## tetragonal Au3Pd (I4/mmm, #139)
EAM (force field) results
average volume per atom: 16 Å^3/atom

## FeNi7B4 (Cmm2)
DFT-HSE06 results
remark: doubtful
bulk modulus K: 236 GPa

## monoclinic La2Au2CuPt3 (Cm, #8), (001) plane strained biaxially by +2.4%, remaining dimensions unchanged
PET-OMat-S (machine-learned potential) results
energy difference ΔE with respect to the unstrained lattice: 15.67 meV per atom
average in-plane stress (tensile positive): 4.710 GPa

## beta-W, uniaxial strain ∥ [111]: +2%, transverse dimensions constant
LAK results
calculated band gap: 0.0 eV
measured: unstrained W (β, Pm-3n): band gap = 0 eV (a metal, no gap)

## tetragonal HfTiMoPd (P4mm, #99)
optB88-vdW results
density of states within about 0.2 eV of the Fermi energy: 0.664 states/eV per atom
⟨vF⟩: 3.608 10⁵ m/s

## tetragonal HfCr4In3 (P4/mmm, #123)
WC results
magnetic moment per atom: 1.3 Bohr magnetons per atom

## monoclinic TiMo2Si3Ge3 (C2, #5)
DFT-r2SCAN results
unit cell dimension a: 4.786 Å
cell length b: 8.237 Å
c-axis lattice parameter: 6.563 Å
density: 6.956 g/cc
average nearest-neighbor distance: 2.564 Å
conventional unit-cell parameter β: 90.11 degrees

## monoclinic Cu8Al (C2/m, #12)
DFT-PBEsol results
reflectance (589 nm): 74.35 %
index of refraction at 589 nm: 0.914
extinction coefficient at 589 nm: 3.254
index of refraction at 193 nm: 1.125
extinction coefficient at 193 nm: 1.779